As2OS2 [P1]; r²SCAN+rVV10; second-order elastic constant C11 40.3 GPa; second-order elastic constant C12 2.0 GPa; second-order elastic constant C13 14.2 GPa; second-order elastic constant C22 46.9 GPa; second-order elastic constant C23 10.4 GPa; second-order elastic constant C33 52.3 GPa
Sr4Pt3Cu [Pmm2]; r2SCAN meta-GGA; second-order elastic constant C44 28.7 GPa; second-order elastic constant C55 24.0 GPa; second-order elastic constant C66 29.1 GPa
YNiCuGa2 [I-4m2]; r2SCAN meta-GGA; second-order elastic constant C11 159 GPa; second-order elastic constant C12 71.5 GPa; second-order elastic constant C13 93.4 GPa; second-order elastic constant C33 149 GPa; second-order elastic constant C44 33.3 GPa; second-order elastic constant C66 38.0 GPa
RhGe2 [C2/m]; r2SCAN meta-GGA; second-order elastic constant C46 16.4 GPa
TaF5 [Pnma]; r²SCAN+rVV10; second-order elastic constant C11 29.2 GPa; second-order elastic constant C12 17.7 GPa; second-order elastic constant C13 2.3 GPa; second-order elastic constant C22 44.0 GPa; second-order elastic constant C23 3.7 GPa; second-order elastic constant C33 29.5 GPa
ScZr2Ni3 [P4/mmm]; r2SCAN meta-GGA; second-order elastic constant C11 168 GPa; second-order elastic constant C12 99.9 GPa; second-order elastic constant C13 98.4 GPa; second-order elastic constant C33 184 GPa; second-order elastic constant C44 36.2 GPa; second-order elastic constant C66 39.9 GPa
KEuIrH6 [F-43m]; r2SCAN meta-GGA; second-order elastic constant C11 69.3 GPa; second-order elastic constant C12 23.4 GPa; second-order elastic constant C44 20.2 GPa
LaMgFe2Al7 [Pbam]; r2SCAN meta-GGA; second-order elastic constant C44 85.1 GPa; second-order elastic constant C55 80.4 GPa; second-order elastic constant C66 56.1 GPa